At the DFT (PBEsol) level, Ni_Co in a sheet of NbCoTe2 (substitution level 1/8) shows a work function φ of 4.44 eV.
According to DFT (PBE), SrAg2(110) (space group Imma) (10.3 Å thick) has a work function φ of 3.16 eV.
At the DFT-LDA level, YSn3(111) (space group Pm-3m) (8.0 Å thick) shows a work function φ of 4.16 eV.
According to r2SCAN meta-GGA, B20 nickel monosilicide(001) (9.0 Å thick) has a work function φ of 4.81 eV. Experimentally, NiSi (Pnma) has a work function of 4.82 eV.
At the RPBE level, a 2D form of Mo2V2Se3Te5 (space group Pm) (2-layer stack) (remark: doubtful) shows a work function φ of 4.60 eV.
According to DFT (PBEsol), a slab model of the (10-10) surface of LiAuSn (~8 Å thick) has a work function φ of 4.45 eV.
At the DFT (PBE) level, the (11-20) surface of WSi3C4 (space group P3m1) (7.8 Å film) shows a work function φ of 4.79 eV.
According to DFT (PBEsol), the (100) surface of Nb2V2CN3 (space group Imm2) (4.3 Å film) has a work function φ of 3.99 eV.